r2SCAN+rVV10 run on clean Si(001)-(2×1), reaction Ge2H6(g) → GeH3* + GeH3* (dissociative adsorption; the two halves go to facing atoms of two dimer rows) at whichever two nearby dimer atoms give the lowest path (bare Si and bare Si), surface cell area 2.36 nm² (remark: a state with two lone dangling bonds may have a lower, spin-polarized form) finished: length of the new Ge-Si bond in the product (shorter of two) = 2.38 Å, length of the new Ge-Si bond in the product (longer of two) = 2.38 Å